Computed values

r2SCAN+rVV10 predicts that rutile-structured TiO₂ with 2 aluminum substituted for titanium and 1 missing oxygen atom per 8 formula units ((110) epilayer, +2% biaxial strain, most stable atomic arrangement identified, sp. gr. Cm, ideal rutile crystal axes chosen so that a ≤ b) (remark: this method missed its lab check; the cell is polar, so this may be a frozen ferroelectric's response; r2SCAN+rVV10 missed a lab check of how strain shifts anatase's soft mode; undoped rutile TiO2 comes out much too soft) has a soft-mode frequency along a of 131 cm-1, a soft-mode frequency along b of 131 cm-1, a soft-mode frequency along c of 129 cm-1, a soft-mode share of the ionic permittivity along a of 0.12, a soft-mode share of the ionic permittivity along b of 0.12 and a soft-mode share of the ionic permittivity along c of 0.15.
LAK on r2SCAN geometries predicts that an O atom (bonded to 3 In at 2.01 to 2.11 Å) in amorphous InGaZnO4 of low density (4.75 g/cm³) (defect-free, quenched sample 6) (remark: such values missed their lab check; a learned potential made the glass) has a quadrupole coupling C_Q of ¹⁷O of 4.58 MHz.
DFT (PBEsol) gives A15 Nb₃Te (r2SCAN-optimized geometry) a product ρλ of resistivity and mean free path (constant mean free path) of 12.4 ×10⁻¹⁶ Ω m².
hybrid DFT (HSE06) predicts that an O vacancy with added 2 H near the interface of amorphous Al2O3 on amorphous InGaZnO4 (0.7 Å into the amorphous InGaZnO4 from interface 2) (remark: one site in one model; one charge is only metastable; the glass itself may hold the carrier; this method missed its lab check) has a transition level above valence band of amorphous InGaZnO4 (+2/0) of 3.39 eV.
HSE06-D3(BJ)//r2SCAN+rVV10 gives MoOCl4 adsorbed on a-HfO₂ (6.7 OH/nm²) (1.19 nm² periodic slab model) (remark: not checked against measurements; includes a rearrangement of the surface; one patch of a glass that a learned potential made) a molecular adsorption energy (negative if bound) of -2.26 eV.
DFT (PBEsol) gives the polar Pca2₁ phase of HfO₂ with 3.12 cat.% Sr and compensating vacancies on 1.56% of O sites (0% biaxially strained (001) film, disorder represented by a single Hf₃₁SrO₆₃ SQS, concerted polarization flip, polar and spacer layers exchanging roles) (remark: the same calculation in r2SCAN+rVV10 missed its lab check; real films switch at far lower fields) an intrinsic coercive field from the path's steepest slope (forward) of 19.6 MV/cm and an intrinsic coercive field from the path's steepest slope (backward) of 12.9 MV/cm.
PBEsol + non-self-consistent spin-orbit coupling predicts that a self-supporting film (orientation (111), thickness 4.98 nm) of cubic platinum [Fm-3m, #225] (conduction along [1-21] at 300 K, 22 atomic planes thick) (remark: not checked against measurements) has a ballistic conductance per width of 97.0 G₀/nm, a ballistic conductance per cross-sectional area of 1.51 ×10¹⁵ S/m², a ratio to the bulk's ballistic conductance per area of 0.851 and a ratio to the bulk's conductivity (at the same constant relaxation time) of 0.758.
HSE06 on r2SCAN+rVV10 geometries gives calcium-doped ZrO₂, antipolar orthorhombic phase (Pbca), 3.12% of cation sites doped, 1.56% of oxygen sites vacant as compensation (in-plane lattice fixed to the polar phase's (111) plane at 0% biaxial strain, most stable orientation of this phase, one Zr₃₁CaO₆₃ special quasirandom structure) (remark: not checked against measurements) a computed band gap (counting any defect levels) of 5.19 eV.
DFT (r2SCAN) predicts that Pt_i in amorphous Ta₃₆Si₁₄N₅₀ (initial guess: largest voids, structure relaxed, mean across sites) (remark: this method missed its lab check; a learned potential made the glass; the glass settled further at some sites; single hops understate the barrier to diffusion) has a barrier of the easiest single hop of 1.25 eV and a solution energy at the easiest hop's saddle (against bulk Pt) of 1.45 eV.
hybrid DFT (HSE06) gives the Fe_Cu defect in cuprite cuprous oxide (remark: this method missed its lab check) a highest stable charge of 1 e and a lowest stable charge of 0.00 e.
hybrid DFT (HSE06) gives the Ir_C defect in 4H-silicon carbide [P6₃mc, #186] (4H phase, carbon k position, net charge +1 on the defect) (remark: from a small supercell, whose images affect the defect strongly) an on-site force constant of Ir (softest direction) of 28.7 eV/Å², an on-site force constant of Ir (intermediate direction) of 28.7 eV/Å² and an on-site force constant of Ir (stiffest direction) of 29.5 eV/Å².
transition-state theory on r2SCAN+rVV10 gives the reaction O-H* + CoCp2 → O-Co(C5H5)* + CpH (CoCp2 = bis(cyclopentadienyl)cobalt) at a full inhibitor layer of (dimethylamino)trimethylsilane (bound by SiMe3(NMe2) + H* → SiC3H9* + C2H7N; 2.8 per nm²) on a-SiO₂ (4.1 OH/nm²) (1.45 nm² surface unit cell, gas-phase pressure of 10 Pa) (remark: not checked against measurements; a higher saddle may lie on the way; a spectator ligand has slipped on or left its metal; from a constrained structure, not a true saddle; one patch of a glass that a learned potential made; the slab has a lower form; with estimated vibrations) a log10 of the net rate per site in s⁻¹, ignoring competing reactions (150 °C) of -29.6, a log10 of the net rate per site in s⁻¹, ignoring competing reactions (250 °C) of -24.1 and a log10 of the net rate per site in s⁻¹, ignoring competing reactions (350 °C) of -20.4.
r2SCAN+rVV10 predicts that wurtzite Al₀.₇₅Sc₀.₂₅N co-doped with Zn (2.08% of cation sites) and Zr (2.08% of cation sites) (fully relaxed, single Al₃₄Sc₁₂ZrZnN₄₈ SQS) has a mean Born effective charge of Zr (perpendicular to c) of 4.01 e, a mean Born effective charge of Zr (along c) of 4.39 e, a mean Born effective charge of N (perpendicular to c) of -2.73 e and a mean Born effective charge of N (along c) of -2.88 e.
r2SCAN+rVV10 predicts that the etch step *OH + *OH → *O + H2O(g) (H2O forming from OH and a neighbouring OH; once the site has reacted with 2 HCl) on bare MgO(100) (1.41 nm² cell) has a highest occupied level of the slab (after the step, with any gaseous product gone, relative to vacuum) of -5.91 eV, a lowest unoccupied level of the slab (after the step, with any gaseous product gone, relative to vacuum) of -2.67 eV and a change in the cell's outward dipole (after the step, with any gaseous product gone, from the surface before the step) of 0.17 e Å.
HSE06-D3(BJ)//r2SCAN+rVV10 gives the reaction [C5H7O2]* + Ru(EtCp)2 → EtCp* + [C5H7O2]Ru(EtCp)* (Ru(EtCp)2 = bis(ethylcyclopentadienyl)ruthenium) at a full inhibitor layer of acetylacetone (enol) (bound by Hacac + OH* → C5H7O2* + H2O; 3.6 per nm²) on a-Al₂O₃ (7.2 OH/nm²) (1.11 nm² periodic slab model) (remark: not checked against measurements; a surface atom is drawn up, over an unknown barrier; crowded by its periodic images; from a constrained structure, not a true saddle; one patch of a glass that a learned potential made; the slab has a lower form) an activation barrier (from the adsorbed state) of 4.43 eV.
r2SCAN+rVV10 predicts that the reaction Ge2H6(g) → GeH3* + GeH3* (dissociative adsorption; the two halves go to the two atoms of one dimer) at whichever two nearby dimer atoms give the lowest path (bare Ge and bare Ge) on clean Ge(001)-2×1, strained by +1.5% in its plane (2.64 nm² cell) has a length of the new Ge-Ge bond in the product (shorter of two) of 2.42 Å and a length of the new Ge-Ge bond in the product (longer of two) of 2.42 Å.
r2SCAN-D4//ωB97X-D3(BJ) gives the gas-phase insertion pathway from IrF₆ + SiCl₂ to Ir(SiCl₂F)F₅ (remark: the same calculation in ωB97M-V missed its lab check on transition metals' reaction enthalpies; a species has a lower, rearranged form; strong spin-orbit coupling is left out) a reaction enthalpy at 298 K of -310.0 kJ/mol.
DFT (r2SCAN) predicts that cleavage along the (10-11) plane of hexagonal ruthenium [P6₃/mmc, #194] (remark: this method missed its lab check; leaves out plastic flow and lattice trapping) has a Griffith mode-I fracture toughness (lowest over the crack front's directions) of 1.84 MPa m^0.5 and a Griffith mode-I fracture toughness (highest over the crack front's directions) of 1.87 MPa m^0.5.
ωB97M-V//ωB97X-D3(BJ) predicts that the gas-phase dissociation GaMe2(OPh)⁺ → GaMe2 + OPh⁺ (remark: not checked against measurements) has a dissociation energy at 0 K of 4.54 eV.
transition-state theory on rev-vdW-DF2//r2SCAN+rVV10 gives the reaction N-H* + MoO2Cl2 → N-MoO2Cl* + HCl at a full inhibitor layer of acetylacetone (enol) (bound by Hacac + NH2* → C5H7O2* + NH3; 3.4 per nm²), less one molecule per cell, on amorphous Si3N4 with 4.3 NH2 and 4.3 NH per nm² (1.16 nm² cell, gas at 10 Pa) (remark: not checked against measurements; its edge-sharing tetrahedra may be unusually reactive; one patch of a glass that a learned potential made; the slab has a lower form; with estimated vibrations) a Arrhenius activation energy of the reaction from the adsorbed state (400 °C) of 1.19 eV, a log10 of the rate constant of the reaction from the adsorbed state in s⁻¹ (400 °C) of 4.3, a log10 of the reverse rate constant in s⁻¹ (400 °C) of 11.6 and a log10 of the reaction probability per collision (400 °C) of -8.0.
scalar-relativistic Hartree-Fock gives the isolated neutral O–Y diatomic system (lowest-energy electronic solution found, head-on encounter, energy as E_CM) (remark: not checked against measurements) a distance of closest approach (at 1000 eV) of 0.4309 Å and a distance of closest approach (at 3000 eV) of 0.2799 Å.
RPBE//r2SCAN+rVV10 gives H-terminated Si(110) (one H per top Si atom) with 4.8 H per nm² replaced by F (in-plane supercell area: 1.25 nm2) (remark: r2SCAN+rVV10 missed its lab check on level shifts) a shift of the vacuum level from the unmodified surface (against the potential deep in the slab) of 0.80 eV.
DD-RSH-CAM predicts that the Ruᵢ defect in hafnon (hafnium silicate) has a distance from the Ru atom to its nearest neighbour, O (charge +5) of 1.89 Å, a distance from the Ru atom to its nearest neighbour, O (charge +4) of 1.92 Å, a distance from the Ru atom to its nearest neighbour, O (charge +3) of 1.97 Å, a distance from the Ru atom to its nearest neighbour, O (charge +2) of 2.02 Å, a distance from the Ru atom to its nearest neighbour, O (charge +1) of 2.04 Å and a distance from the Ru atom to its nearest neighbour, O (charge 0) of 2.02 Å.
scalar-relativistic r2SCAN predicts that an isolated pair of neutral Cr and Br atoms (lowest electronic state found) has an energy of the next electron configuration found above the lowest (1.5 Å apart) of 0.62 eV and an energy of the next electron configuration found above the lowest (1.6 Å apart) of 0.90 eV.